Simulation summary

We ran r2SCAN+DMFT at 600 K with a fixed double counting, paramagnetic, with an assumed rate for phonons on InCu4Mn (space group P63mc, #186) and found that its electrical resistivity at 600 K from dynamical mean-field theory is 110 micro-ohm cm and its S(600 K) from paramagnetic DMFT is 35 μV K⁻¹.